First-principles data

Compound & Space group & Method & Result & measured \\
\hline
AgYMgTe3 & R3m & r2SCAN & net spin moment 0.00 μB per atom & - \\
GaPtIrNpSi & P4/nmm & r2SCAN & net spin moment 0.00 μB per atom & - \\
MnHfB$_{2}$O$_{6}$ & R$\bar{3}$ & PBE & volume 10.6 Å3/atom & - \\
VK$_{3}$Cl$_{5}$ & P6$_{3}$/mcm & r²SCAN+rVV10 & volume 24.9 Å3/atom & - \\
K2PtPb & Cmcm & PBE & ρ 5.79 g/cm^3; ΔE vs. competing phases 95 meV/atom; E$_{coh}$ 2.65 eV/atom; total DOS at the Fermi energy 0.81 per eV per atom & - \\
D019 Al$_{3}$Ce & - & PBE & ρ 4.44 g/cm^3; ΔE vs. competing phases -29 meV/atom; E$_{coh}$ 4.08 eV/atom; total DOS at the Fermi energy 1.23 per eV per atom & density = 4.297 g/cm³ (X-ray density) \\
Ne & Fm$\bar{3}$m & r²SCAN+rVV10 & net spin moment 0.00 μB per atom & - \\
ThCaF$_{6}$ & Cmme & r2SCAN & volume 15.2 Å3/atom & - \\